First-principles data

HexSH adsorbed on β-Si3N4(0001) with 6.0 NH2 and 6.0 NH per nm², 0.67 intact molecules per nm²
functional: rev-vdW-DF2//r²SCAN+rVV10
remark: not checked against measurements
energy of adsorption, negative when adsorption is favorable: -0.55 eV

TaCl5 adsorbed on a freestanding MoS2 monolayer with one S vacancy per 16 top-layer S sites, 0.72 intact molecules per nm²
functional: HSE06-D3//r²SCAN+rVV10
remark: not checked against measurements
energy of adsorption, negative when adsorption is favorable: -0.99 eV

BCl3 adsorption on OH- and H-covered Si(100)-2×1, one OH and one H per dimer, all OH on the same side of the row, 0.85 intact molecules per nm²
functional: HSE06-D3//r²SCAN+rVV10
remark: not checked against measurements; at best metastable, as a reacted form is lower in r2SCAN+rVV10
energy of adsorption, negative when adsorption is favorable: -1.14 eV

Ge(OEt)4 adsorbed on α-cristobalite SiO2(101) with 4.9 single silanols per nm², 0.61 intact molecules per nm²
functional: ωB97M-V//r²SCAN+rVV10
remark: the same calculation in r2SCAN+rVV10 missed its lab check
energy of adsorption, negative when adsorption is favorable: -1.28 eV

Ir(EtCp)(chd) adsorbed on Ir(111) precovered with 7.4 O per nm², 1.61 nm² cell, chd: 1,3-cyclohexadiene
functional: r²SCAN+rVV10//rev-vdW-DF2
remark: the same calculation in rev-vdW-DF2 missed its lab check on clean surfaces; includes a transfer of charge that depends on the cell, and is probably overstated; an adsorbed state may be short-lived
Ead (negative = bound): -1.40 eV

tricarbonyl(1,3-cyclohexadiene)ruthenium adsorbed on Ru(0001), with a full layer of H in fcc hollows, 0.99 intact molecules per nm²
functional: rev-vdW-DF2
remark: not checked against measurements
energy of adsorption, negative when adsorption is favorable: -0.53 eV

MgCp2 adsorbed on bare rutile TiO2(110), 0.87 intact molecules per nm²
functional: r²SCAN+rVV10
remark: not checked against measurements; partly dissociated, with a bond stretched by over 18%; depends on the slab's thickness
energy of adsorption, negative when adsorption is favorable: -1.78 eV

CF3-adsorbed hydroxylated m-ZrO2 (-111) surface, 4.5 bridging OH groups/nm², 0.75 intact molecules per nm²
functional: HSE06-D3//r²SCAN+rVV10
remark: not checked against measurements; the gap nearly closes, so it's sensitive to the cell and method; a bond of the surface opens
energy of adsorption, negative when adsorption is favorable: -1.17 eV